Calculated properties

PBEsol+U gives Rh substituting for Pd in delafossite PdCoO2 in R-3m (25% Rh) a density of states within about 0.4 eV of the Fermi energy of 0.337 states/eV per atom.
r2SCAN gives aluminum replacing silicon (Al_Si) in CeSi2 in I41/amd, #141 (1/20 substitution) a density of states within about 0.4 eV of the Fermi energy of 2.011 states/eV per atom.
r2SCAN predicts that W substituting for Nb (14-fold site) in Nb8V in I4/mmm (6.25% W) has a density of states within about 0.4 eV of the Fermi energy of 1.326 states/eV per atom.
PBEsol predicts that a neutral antimony vacancy (V_Sb) in MgNi9Sb2 in P4/mmm, #123 (48 atoms per supercell) has a density of states within about 0.4 eV of the Fermi energy of 1.000 states/eV per atom, a near-EF spin polarization of -17.07 %, a total spin moment ms of the cell of 4.88 μ_B and a maximum site-projected spin moment of 0.331 μ_B.
PBEsol predicts that CrRu6Pd2 in Immm, #71 has a density of states within about 0.4 eV of the Fermi energy of 1.034 states/eV per atom and an alloy formation enthalpy from the I4/mmm parent compounds CrRu8 and CrPd8 of 32.11 meV atom⁻¹.
WC predicts that Ru3PtCu2Al2 in Fmmm, #69 has a density of states within about 0.4 eV of the Fermi energy of 0.864 states/eV per atom.
optB88-vdW gives CoPt4Ni3Si8 in Pm, #6 a density of states within about 0.4 eV of the Fermi energy of 0.263 states/eV per atom.
HSE12s predicts that bismuth replacing antimony (Bi_Sb) (site 1 of 2) in MnCoSb in Fm-3m, #225 (1/8 substitution) has a density of states within about 0.4 eV of the Fermi energy of 0.391 states/eV per atom, a near-EF spin polarization of -35.59 %, a total spin moment ms of the cell of 49.03 μ_B and a maximum site-projected spin moment of 4.669 μ_B.
r2SCAN+SOC gives a neutral Pt-on-Ca antisite in CaPt4Al6 in P-6m2 (66-atom cell) a density of states within about 0.4 eV of the Fermi energy of 0.365 states/eV per atom.
HSE06 gives molybdenum replacing tungsten (Mo_W) (next to 8 V) in V5W4 in P-3m1, #164 (1/16 substitution) a density of states within about 0.4 eV of the Fermi energy of 0.778 states/eV per atom.
PBEsol predicts that a neutral platinum vacancy (V_Pt) (10-fold site) in Ca2Pt6Si3 in P31m, #157 (33 atoms per supercell) has a density of states within about 0.4 eV of the Fermi energy of 0.405 states/eV per atom.
HSE06 predicts that YbNi2B2C in I4/mmm, #139 has a density of states within about 0.4 eV of the Fermi energy of 0.236 states/eV per atom.
HSE06 gives a neutral sulfur-on-selenium antisite defect (S_Se) (next to 2 Cu and 2 In) in Cu2InSe2S in Cc, #9 (36 atoms per supercell) a density of states within about 0.4 eV of the Fermi energy of 0.393 states/eV per atom.
r2SCAN+D3(BJ) gives Te substituting for Se in NbSn3S7Se in P3m1 (1 in 4) a density of states within about 0.4 eV of the Fermi energy of 0.194 states/eV per atom.
PBEsol gives neutral interstitial zinc (Zn_i) in SrZn4Si3 in P4/mmm, #123 (32 atoms per supercell) a density of states within about 0.4 eV of the Fermi energy of 0.221 states/eV per atom.
HSE12s gives a neutral Sr vacancy in Sr2CaAg2Al7 in C2/m (36-atom cell) a density of states within about 0.4 eV of the Fermi energy of 0.366 states/eV per atom.